When HfZrBr₃Cl₅ in P1 is calculated with PET-MAD-S 1.6+D3(BJ) (machine-learned potential), the GH is 7.02 GPa, the E_Hill is 17.54 GPa, the highest zone-center phonon frequency of the computed cell is 385.5 cm⁻¹, the ΔH_mix relative to HfZrCl₈ (P2) and HfZrBr₈ (P2) is -1.174 meV per atom and the polycrystalline Poisson's ratio ν (Hill average) is 0.250.
When Ga substituting for Zn in Cd2ZnS3 in P3m1 (1 in 4) is calculated with DFT (PBE), the substitution energy is 1.0 eV.
We ran HSE06 hybrid DFT on a lead atom occupying an aluminum lattice site (Pb_Al) in ZnAl₂O₄ in I4₁/amd (1 in 8) and found that its calculated widest DOS gap near the Fermi level EF is 2.423 eV and its calculated electronic gap between occupied and empty levels is 0.000 eV.
When W₂Cr₅ (1 1 0) in C2/m (12.0 Å film) is calculated with r2SCAN meta-GGA (remark: doubtful), the density of states N(E) averaged over approximately EF ± 0.2 eV is 0.828 states/eV per atom.
When HfZrN₂O in Cm is calculated with MACE-MPA-0+D3(BJ) (machine-learned potential), the average volume per atom is 12 Å³ per atom.
We ran DFT-LDA on a two-dimensional crystal of Ga₃Se₂S in Cm (2 layers) (remark: doubtful) and found that its valence band maximum below the vacuum level is 5.8 eV.
We ran GLLB-SC on a two-dimensional crystal of WSeTe in Pnnm (2 layers) (remark: doubtful) and found that its electron effective mass is 0.53 m_0.
We ran r2SCAN meta-GGA on a thin film exposing the (110) face of FeCo (about 10 Å thick, with Mn for the outermost Co) and found that its net magnetic moment μ is 2.7 Bohr magnetons per atom.
We ran DFT (PBEsol) on RbCuTe (1 0 0) in P4/nmm (9.4 Å film) (remark: doubtful: it includes the strain energy of another functional's geometry) and found that its surface energy per unit area is 0.2 J/m^2.
We ran DFT (PBEsol) on GaSb (1 1 0) (4.3 Å film) and found that its valence band maximum below the vacuum level is 4.9 eV. Experiment gives the (110) surface of GaSb (F-43m) an ionisation energy of 4.79 eV (single crystal, (110) face, 1x1 surface).
When AgPb₃ in Fm3̄m is calculated with DFT (PBEsol) (remark: doubtful: the cell and its end members may not have kept one structure), the alloy formation energy referenced to the Im3̄m phases of lead and silver is 126.5 meV per atom.
When Ti₃VO₈ in Cm is calculated with r2SCAN meta-GGA (remark: doubtful: the gap is so narrow that the bands may be inverted), the electron effective mass is 1.57 m_0.
We ran DFT (PBEsol) on In₄Ga₂As₅P in Cm (remark: doubtful: it relaxed to a cell whose proportions differ from the given one's by over 8%) and found that its average volume per atom is 26 Å³ per atom.
We ran DFT-LDA on an oxygen atom occupying a nitrogen lattice site (O_N) (site 3 of 3) in GaAl₅N₆ in P31m (16.7% O) (remark: doubtful) and found that its total spin moment per cell is 0.000 μB and its max. atomic spin moment ms is 0.000 μB.
We ran PET-OMat-S+D3(BJ) (machine-learned potential) on a two-dimensional crystal of Sb₂Se₃ in Pnma (1 layer) and found that its cleaving energy is 0.5 J/m^2.
When NbP (1 1 0) in I4₁md (7.0 Å film) is calculated with DFT-LDA, the surface energy per unit area is 2.6 J/m^2.